Task: estimate the DFT (PBEsol) result for the (110) SrReF$_{6}$ surface (space group Fm$\bar{3}$m) (9.2 Å thin film).
Answer: magnetic moment per atom 0.4 Bohr magnetons per atom

Q: What does r2SCAN+rVV10 give for PtTeSe$_{4}$ (space group P$\bar{1}$)?
A: The B$_{0}$ is 35 GPa.

Task: estimate the DFT (PBEsol) result for Ca$_{3}$Y$_{3}$P$_{3}$Te$_{2}$S (space group Cm).
Answer: heat of formation -1.6 eV atom⁻¹

Task: estimate the r2SCAN meta-GGA result for a neutral vacancy on the Au sublattice (V$_\text{Au}$) in Au$_{2}$AgSn (space group P4/mmm) (32-atom simulation cell).
Answer: average outward relaxation of the first-neighbor shell around the defect -0.056 Å and largest displacement magnitude among host-lattice atoms 0.102 Å

Task: estimate the r2SCAN meta-GGA result for the (001) surface of BaCuSnSb (space group Cmcm) (12.0 Å film).
Answer: E$_{vac}$ − E$_{F}$ 3.5 eV

Task: estimate the DFT (PBEsol) result for Ra$_{2}$Na$_{3}$AgSi$_{2}$S$_{8}$ (space group P2).
Answer: average distance from Ag to its 2 nearest neighbors 2.566 Å and average distance from Na to its 2 nearest neighbors 2.704 Å

Q: What does r2SCAN meta-GGA give for neutral Hᵢ in Tl₂PtCl₅Br (space group I4mm) (36-site supercell, all Δμ = 0 relative to the elemental phases)?
A: The formation enthalpy is 0.6 eV.

Task: estimate the r2SCAN meta-GGA result for the (110) TaPt surface (space group P4/nmm) (7.1 Å thin film) (remark: doubtful).
Answer: electronic density of states near the Fermi level (within about 0.2 eV) 0.677 states/eV per atom

Task: estimate the DFT (PBEsol) result for the (100) InBiO$_{4}$ surface (space group Cmmm) (10.2 Å thin film).
Answer: E$_{vac}$ − E$_{F}$ 7.2 eV

Task: estimate the DFT (PBEsol) result for the (100) Mg$_{5}$Sb surface (space group Cmmm) (8.9 Å thin film).
Answer: computed energy band gap 0.0 eV

Task: estimate the r2SCAN meta-GGA result for Al substituting for Cd (site 1 of 5) in Cd5SSe4 (space group Cm) (1 in 15).
Answer: length of lattice vector a 14.23 Å, unit-cell edge length b 4.297 Å, lattice constant c 10.55 Å, average nearest-neighbor distance at the 4-coordinate dopant site 2.392 Å and relative variation of the volume per atom -0.415 %

Q: What does HSE06 hybrid DFT give for the (11$\bar{2}$0) Nb$_{10}$Ge$_{7}$ surface (space group P$\bar{3}$1m) (7.8 Å thin film)?
A: The electronic density of states near the Fermi level (within about 0.2 eV) is 0.403 states/eV per atom.

Q: What does DFT (PBEsol) give for the (100) Mg$_{2}$LaInSi surface (space group I4mm) (8.8 Å thin film)?
A: The surface energy σ is 1.1 J/m².

Q: What does DFT-LDA give for the (110) Ca$_{3}$Zn$_{2}$Ga surface (space group P4/mmm) (10.2 Å thin film) (remark: doubtful)?
A: The electronic density of states near the Fermi level (within about 0.2 eV) is 0.576 states/eV per atom.

Task: estimate the rVV10 result for PtTa2Te3Se3 (space group Cm).
Answer: mean atomic volume 26 A^3/atom

Q: What does r2SCAN+rVV10 give for Sc$_{6}$NiZn$_{5}$ (space group Cmmm)?
A: The electronic density of states near the Fermi level (within about 0.4 eV) is 0.677 states/eV per atom.